## monoclinic ZrO2 [P21/c], Al on Zr's site next to Al on Zr's site, charge -1, spin 1/2, about C1 symmetry, nucleus: Zr with 7 O at 2.09 to 2.25 Å, 3.42 Å from the atom with the most spin
PBEsol on HSE06 geometries results
remark: this charge is never the stable one; the sign means little, as η is near 1
⁹¹Zr quadrupole coupling constant C_Q: 24.6 MHz

## HfZrO4 [Pc, #7], complex formed by interstitial hydrogen and titanium substituting for hafnium (H_i–Ti_Hf), polar orthorhombic phase, Hf and Zr in alternate (001) planes, charge -3, spin 1, about C1 symmetry, nucleus: Zr with 7 O at 2.07 to 2.34 Å, 3.4 Å from the atom with the most spin
DD-PBE0 on HSE06 geometries results
remark: not checked against measurements
⁹¹Zr quadrupole coupling constant C_Q: 20.9 MHz

## ZrSiO4 [I41/amd], Y on Zr's site next to a vacancy of O, charge 0, spin 1/2, about Cs symmetry, nucleus: Zr with 7 O at 2.08 to 2.25 Å, 3.14 Å from the atom with the most spin
DD-PBE0 on HSE06 geometries results
remark: this charge is never the stable one
⁹¹Zr quadrupole coupling constant C_Q: -46.2 MHz
atomic spin population (Voronoi partitioning): 0.047 electrons